Computed values

rev-vdW-DF2 run on interstitial F beneath the Si-terminated C49-TiSi2(021) surface, axes a < c < b, the most weakly bound atom of an adsorbed layer of 4.9 F atoms/nm² (4 per cell), with the others left on the surface, most stable site 2.37 to 4.73 Å deep (remark: this method missed its lab check on pure metals; the real surface would probably be partly covered by its own adatoms) finished: relative energy vs. surface F = 3.98 eV
r2SCAN+rVV10 on rescaled rev-vdW-DF2 geometries run on subsurface interstitial F under the Si-terminated tetragonal MoSi2(112) surface, the most weakly bound atom of an adsorbed layer of 9.7 F atoms/nm² (8 per cell), with the others left on the surface, most stable site up to 2.15 Å deep (remark: the same calculation in rev-vdW-DF2 missed its lab check on pure metals) finished: relative energy vs. surface F = 5.63 eV
r2SCAN+rVV10 on rescaled rev-vdW-DF2 geometries run on atomic fluorine incorporated interstitially in tetragonal WSi2 just below its Si-terminated (112) facet, F coverage 4.8 atoms/nm² (4 per cell), most weakly bound atom at its most stable subsurface site within 2.15 Å of the surface, the rest staying adsorbed (remark: the same calculation in rev-vdW-DF2 missed its lab check on pure metals; a host atom moved far off its site) finished: relative energy vs. surface F = 4.13 eV